Simulation summary

Compound; Symmetry; System; Method; Result
CaPb2O2Cl2; C2/m; -; r2SCAN+rVV10; "lattice constant a 12.80 Å; lattice constant b 3.812 Å; lattice constant c 7.831 Å; density 5.943 g/cm³; mean distance to the nearest neighbour 2.401 Å; β of the conventional cell 125.4 °"
ordered In0.5Ga0.5As0.25Sb0.75; P3m1; -; r2SCAN meta-GGA; "lattice constant a 4.398 Å; lattice constant c 14.56 Å; density 5.510 g/cm³; mean distance to the nearest neighbour 2.681 Å; shortest distance between two atoms 2.631 Å"
Ta3Si5C8; Pm; -; r2SCAN meta-GGA; "lattice constant a 5.702 Å; lattice constant b 3.177 Å; lattice constant c 10.46 Å"
ordered Cd0.5Hg0.5S0.5Se0.5; P3m1; point defect Al_Hg (next to 1 S and 3 Se), 25% Al; r2SCAN meta-GGA; "lattice constant a 4.266 Å; lattice constant c 13.73 Å; mean distance from the doped site to its 4 nearest neighbours 2.481 Å; change in volume per atom -1.397 %"
NiAuIn4; P4/mmm; -; r2SCAN meta-GGA; "lattice constant a 4.450 Å; lattice constant c 6.503 Å"
Ga8As3Sb5; P1; -; r2SCAN meta-GGA; "lattice constant a 4.219 Å; lattice constant b 7.308 Å; lattice constant c 13.98 Å"
CaY3; P-6m2; point defect Hf_Y (next to 12 Y), 1 in 27; r2SCAN meta-GGA; "lattice constant a 3.672 Å; lattice constant c 11.97 Å; mean distance from the doped site to its 12 nearest neighbours 3.513 Å; change in volume per atom -1.280 %"
Y8Pt3PSe4; R-3m; -; DFT (PBEsol); "lattice constant a 7.956 Å; lattice constant c 20.49 Å"
YCu4Ga6; P-6m2; -; r2SCAN meta-GGA; "lattice constant a 7.029 Å; lattice constant c 3.979 Å"
ordered Hf1.5Zr0.5CN; R3m; -; r2SCAN meta-GGA; "lattice constant a 3.252 Å; lattice constant c 31.93 Å"
Ga4Al2AsSb5; P1; -; r2SCAN meta-GGA; "lattice constant a 6.061 Å; lattice constant b 7.426 Å; lattice constant c 8.595 Å"
ordered Cd0.2Zn0.8Se0.2Te0.8; Cm; point defect Sb_Cd, 1 in 5; r2SCAN meta-GGA; "lattice constant a 7.553 Å; lattice constant b 21.48 Å; lattice constant c 4.341 Å; mean distance from the doped site to its 4 nearest neighbours 2.978 Å; change in volume per atom 0.934 %"